{"formula": "triclinic Cd4Zn2Se2Te3S", "sg": "P1, #1", "case": "biaxially strained by +1% in the (100) plane", "xc": "r2SCAN meta-GGA", "calculated smallest direct gap [eV]": 1.215}
{"formula": "monoclinic Y4AlGaN6", "sg": "C2/m, #12", "xc": "DFT (PBEsol)", "bulk modulus [GPa]": 176}
{"formula": "trigonal Pt3Au2", "sg": "P-3m1, #164", "case": "+3% (11-20) biaxial strain, out-of-plane dimension fixed", "xc": "r2SCAN+rVV10", "density of states within about 0.2 eV of the Fermi level [states/eV per atom]": 0.921}
{"formula": "ZnScInSSe3", "sg": "P1", "xc": "r2SCANh", "calculated smallest direct gap [eV]": 3.204}
{"formula": "BaPbTe2", "sg": "R-3m", "xc": "DFT (PBEsol)", "bulk modulus [GPa]": 38}
{"formula": "tetragonal RuCu8", "sg": "I4/mmm, #139", "case": "12 GPa", "xc": "PET-MAD-S 1.6 (machine-learned potential)", "remark": "without LO-TO splitting", "highest zone-center phonon frequency [cm-1]": 266}
{"formula": "cubic MoSnO4", "sg": "P213, #198", "xc": "DFT (PBEsol)", "static dielectric constant": 20}
{"formula": "rhombohedral ZrOHI", "sg": "R-3m, #166", "xc": "MACE-MPA-0+D3(BJ) (machine-learned potential)", "elastic constant C44 [GPa]": 2.60, "Poisson's ratio (Hill average)": 0.300}
{"formula": "tetragonal BaSr3Ni4Si4", "sg": "I4mm, #107", "xc": "PET-OMAD-S (machine-learned potential)", "remark": "without LO-TO splitting", "highest zone-center phonon frequency [cm-1]": 355}
{"formula": "tetragonal ZrTiAg", "sg": "I4mm, #107", "case": "uniaxially strained by +2% along [100], zero transverse strain", "xc": "r2SCAN+D3(BJ)", "density of states within about 0.2 eV of the Fermi level [states/eV per atom]": 0.576, "mean Fermi velocity [10⁵ m/s]": 3.584, "energy relative to the unstrained cell [meV/atom]": 3.959, "uniaxial stress, positive in tension [GPa]": 3.384}
{"formula": "hexagonal NiGa2Al6", "sg": "P-62m, #189", "xc": "r2SCAN meta-GGA", "density [g/cm³]": 4.210, "mean distance to the nearest neighbour [Å]": 2.487, "lattice constant a [Å]": 6.697, "lattice constant c [Å]": 3.655, "mean distance from the Ni site to its 9 nearest neighbours [Å]": 2.459}
{"formula": "tetragonal Ir3Ga", "sg": "P4/mmm, #123", "xc": "vdW-DF-cx", "formation energy [eV/atom]": -0.1}